First-principles data

harmonic transition-state theory on optB88-vdW//rev-vdW-DF2 predicts that the surface step CH<sub>2</sub>C(O)CCO* + O* → CHC(O)CCO* + OH* on the (211) face of iridium (remark: the same calculation in rev-vdW-DF2 missed its lab check on barriers) has a log10 of the forward rate constant in s⁻¹ (200 °C, per site at unit coverages) of -5.8, a log10 of the forward rate constant in s⁻¹ (300 °C, per site at unit coverages) of -2.6, a log10 of the forward rate constant in s⁻¹ (400 °C, per site at unit coverages) of -0.3 and a log10 of the backward rate constant in s⁻¹ (300 °C, per site at unit coverages) of -1.4. r2SCAN+rVV10 gives the reaction Ru(EtCp)2 → C14H17Ru* + H* (dissociative adsorption) on bare Ru(0001) (1.01 nm² cell) (remark: this method missed its lab check on barriers; crowded by its periodic images) an activation barrier (from the adsorbed state) of 0.87 eV, a transition-state energy (relative to the separated reactants) of -0.92 eV, a reverse barrier of 0.81 eV and an overall barrier (largest rise from any state to a later one) of 0.87 eV. r2SCAN meta-GGA gives an N dangling bond bonded to three Ga in the Al<sub>2</sub>O<sub>3</sub>/Al<sub>0.25</sub>Ga<sub>0.75</sub>N(0001) interfacial region (1.0 Å into the Al0.25Ga0.75N from interface 2, the N face, (000-1), of Al0.25Ga0.75N against Al2O3, total charge +1, reaction: among the atoms of N-H + H on an anion, a step that breaks N-H and O-H and forms N-H and O-H) (remark: one path at one site in one model; a more direct path may be much lower; a higher saddle may be missing; not checked against measurements) a forward barrier of 2.18 eV and a reverse barrier of 2.18 eV. PBEsol on HSE06 geometries predicts that the Ni interstitial (Ni<sub>i</sub>) in baddeleyite-type HfO<sub>2</sub> (charge -1, spin 1/2, about C1 symmetry, nucleus: Hf with 7 O at 2.04 to 2.29 Å, 4.24 Å from the atom with the most spin) (remark: this charge is never the stable one) has a net spin on the atom (in its Voronoi cell) of 0.032 electrons. r2SCAN meta-GGA gives Si on F's site in α-AlF3 (space group R-3c) a Bader charge of the Si atom (defect charge -3) of -2.48 e. HISS predicts that V_N defect in the interface region of Al<sub>2</sub>O<sub>3</sub> on GaN(0001) (6.1 Å into the GaN from interface 2, the N face, (000-1), of GaN against Al2O3, at a site bonded to 4 Ga) (remark: one site in one model; the same calculation in HSE06 missed its lab check) has an effective correlation energy U (charge +1) of 2.44 eV and an effective correlation energy U (charge 0) of 0.07 eV. HSE06 hybrid DFT gives the Zr–O complex (Zr<sub>Si</sub>–O<sub>i</sub>) in low quartz (SiO<sub>2</sub>) (charge +2, spin 1, about C1 symmetry, nucleus: O with 1 O at 1.22 Å, part of the defect and with the most spin) an isotropic ¹⁷O hyperfine coupling a of -39.2 MHz, an axial ¹⁷O hyperfine coupling b (A∥ = a + 2b) of 56.0 MHz, a quadrupole coupling eQVzz/h of ¹⁷O of -8.11 MHz, a field-gradient asymmetry η of 0.35, a net spin on the atom (in its Voronoi cell) of 1.173 electrons and a net s spin on the atom (in its PAW sphere) of 0.016 electrons. ωB97X-D3(BJ) gives gaseous MoO (name: molybdenum monoxide) a Mo-O distance of 1.678 Å. transition-state theory on rev-vdW-DF2//r2SCAN+rVV10 (no better than guessing on published processes) gives the initial uptake of tetrakis(dimethylamido)hafnium after the inhibitor trimethoxy(propyl)silane (100 Pa; a layer with a one-molecule gap in each cell wherever it stays) on W(110) (bare) vs. AlN(0001) (top Al atoms: 75% NH<sub>2</sub>, 25% NH<sub>3</sub>) (precursor at 10 Pa) (remark: this method missed its lab check on sticking probabilities; first steps on ideal surfaces, not a film's selectivity; this approach missed its lab check on selectivity) a log10 of the uptake rate on W(110) over that on AlN (150 °C) of 11.4. transition-state theory on r2SCAN+rVV10 gives the reaction MoO2Cl2 → MoO2Cl* + Cl* at a full inhibitor layer of trimethoxy(propyl)silane (bound by Si(nPr)(OMe)3 → SiC5H13O2* + CH2O* + ½ H2; 2.0 per nm²) on clean W(110) (1.48 nm² cell, gas at 10 Pa) (remark: not checked against measurements; the adsorbed precursor is ionized, so this holds only at about one per cell; the inhibitors move aside, over an unknown barrier; the product can fall back, so it assumes a further step that takes 1 s; with estimated vibrations) a log10 of the net rate per site in s⁻¹, ignoring competing reactions (250 °C) of 4.2, a log10 of the net rate per site in s⁻¹, ignoring competing reactions (400 °C) of 3.5 and a log10 of the net rate per site in s⁻¹, ignoring competing reactions (550 °C) of 0.4. ωB97X-D3(BJ) predicts that gaseous BCl3(NH3)⁺ (doublet, cation of: amminetrichloroboron) has a zero-point energy of 1.329 eV, a lowest harmonic wavenumber of 179 cm-1 and a highest harmonic wavenumber of 3521 cm-1. r2SCAN+rVV10 predicts that a shorted capacitor of polar (Pca21) ZrO2 (001) between N-ended WN(0001) electrodes (8 cation planes thick, NiAs-type WN strained to fit the film, abrupt single-domain model, polarization counted from cubic fluorite) (remark: not checked against measurements; the electrode is strained by up to 6.8%; an electrode reconstructed) has an out-of-plane zero-field polarization of the structure in the film's middle (counted from cubic fluorite) of 76.8 μC/cm², an electric displacement field in the film's middle of 81.3 μC/cm² and an out-of-plane strain in the film's middle (relative to the bulk at the same in-plane lattice) of -1.0 %. HISS gives a F atom occupying a N lattice site (F<sub>N</sub>) in GaN (net spin 0 μB at charge +2 and 1 μB at charge +1) (remark: one charge is never the lowest (negative U); this method missed its lab check) a transition level above valence band (+2/+1) of 3.39 eV and a transition level below conduction band (+2/+1) of 0.66 eV. B2GP-PLYP-D3(BJ)//ωB97X-D3(BJ) predicts that gaseous ZnH(CF3) (name: hydrido(trifluoromethyl)zinc) (remark: not checked against measurements) has a vertical ionization energy of 11.07 eV, an adiabatic ionization energy of 10.18 eV, an adiabatic electron affinity of 0.26 eV and an anion vertical detachment energy of 1.26 eV. r2SCAN+rVV10 predicts that a substrate-free SnO<sub>2</sub> film (tetragonal rutile, P42/mnm) with (101) orientation and 4 layers of cations (bare) (remark: not checked against measurements; the k-mesh can miss a band edge) has an ionisation energy (mean of both faces) of 7.54 eV, an electron affinity (mean of both faces) of 6.24 eV and a calculated band gap (counting any surface states) of 1.3 eV. HSE06 hybrid DFT gives Cu at a substitutional site (Cu<sub>Si</sub>) in Si (net spin 0 μB at charge -1 and 1 μB at charge -2) (remark: the spin is unsure) a mass-weighted displacement ΔQ between the charge states (-1/-2) of 1.39 amu^½ Å and a largest displacement of an atom between the charge states (-1/-2) of 0.08 Å. harmonic transition-state theory on RPBE//rev-vdW-DF2 predicts that the reaction Ti(CH3)2Cp2* → Ti(CH2)(CH3)Cp2* + H* on Al-terminated Al3Ti(110) (remark: it probably has a faster way to split; the reactant is unbound in this method, so this means little) has a log10 of the forward rate constant in s⁻¹ (200 °C) of -1.8, a log10 of the forward rate constant in s⁻¹ (300 °C) of 0.7 and a log10 of the forward rate constant in s⁻¹ (400 °C) of 2.4. HSE06 hybrid DFT gives a Mg atom occupying a Ti lattice site (Mg<sub>Ti</sub>) in rutile TiO<sub>2</sub> (space group P4<sub>2</sub>/mnm) a distance from the Mg atom to its nearest neighbour, O (charge 0) of 1.93 Å, a displacement of the Mg atom from the lattice site (charge 0) of 0.23 Å, a distance from the Mg atom to its nearest neighbour, O (charge -2) of 2.06 Å and a displacement of the Mg atom from the lattice site (charge -2) of 0.00 Å. scalar-relativistic r2SCAN gives the isolated neutral Sb–Lu diatomic system (lowest electronic state found, the interaction energy over the bare nuclei's repulsion) (remark: not checked against measurements) a screening function (1.5 Å apart) of 0.00100, a screening function (1.6 Å apart) of 0.000706, a screening function (1.8 Å apart) of 0.000321, a screening function (2 Å apart) of 9.76e-05, a screening function (2.2 Å apart) of -2.89e-05 and a screening function (2.4 Å apart) of -9.16e-05. TASK on r2SCAN+rVV10 geometries gives MoSe<sub>2</sub> (2H polytype, P63/mmc) containing 5.0×10²⁰ P atoms per cm³ on 1.56% of its Se lattice sites (bulk layered crystal, periodic array of neutral dopants, at the undoped r2SCAN+rVV10 lattice, no spin-orbit coupling) (remark: not checked against measurements) a Fermi level below the valence band edge (undoped host with as many holes in rigid bands) of 0.254 eV and a density of states at the Fermi level (undoped host with as many holes in rigid bands) of 3.1e+21 per eV per cm³. r2SCAN+rVV10 gives the reaction Mo(PhEt)2 → C16H19Mo* + H* (by C-H scission; Mo(PhEt)2 = bis(ethylbenzene)molybdenum) at a full inhibitor layer of aniline (bound by aniline → C6H6N* + ½ H2; 2.6 per nm²) on clean Mo(110) (1.54 nm² cell) (remark: not checked against measurements; a spectator ligand has slipped on or left its metal; an unconfirmed saddle; the inhibitors move aside, over an unknown barrier) an activation barrier (from the adsorbed state) of 2.82 eV. DFT (PBEsol) gives the (112) twin in MnP-type NiSi (remark: not checked against measurements) a grain boundary energy of 0.908 J/m². LC-ωPBE-D3(BJ)/SMD//B3LYP-D4 gives the aqueous cleavage of the Ge-Ge bond of GeH(GeH3)(OH)-GeH3 (a cluster model of germanium) by HF2⁻ (3 further explicit waters, etchant at 1 mol/L, direct path with no adduct) (remark: this method missed its lab check; the change with temperature is unreliable; ωB97M-V's barriers for Ge and SiGe are far above those from measured etch rates) a log10 of the Eyring rate per bond in s⁻¹ (80 °C, 1 mol/L of etchant) of -9.0. r2SCAN+rVV10 gives a Si atom (in C6H18N3Si; bonded to 3 N, and to Ni of the surface) of reacted SiH(NMe2)3 (split into C6H18N3Si (on Al and Ni) and H (on Ni)) on pristine NiAl(110) (coverage 1.08 per nm²) (remark: other products may be lower) a shortest bond length Si-N of 1.73 Å, a longest bond length Si-N of 1.88 Å, a bond length Si-Ni (to the surface) of 2.19 Å and a height above the adsorbate-free surface's top heavy atom of 2.0 Å.